NiSb₂ (space group Fm3̄m, #225) by PBEsol → bulk modulus 98 GPa